First-principles data

| Formula | Case | Functional | Remark | Result |
|---|---|---|---|---|
| gaseous ZrCl3(CO) | name: carbonyltrichlorozirconium | ωB97M-V//ωB97X-D3(BJ) | not checked against measurements | adiabatic ionisation potential (AIP) 7.24 eV |
| t-phase HfO2 (space group P42/nmc) | lattice-matched to the polar phase's (111) plane under 0% biaxial strain, in its own preferred orientation by energy | DFT (LDA) | not checked against measurements | shortest cell edge in the pseudocubic setting 5.001 Å; intermediate pseudo-cubic cell parameter 5.003 Å; max(a_pc, b_pc, c_pc) 5.115 Å |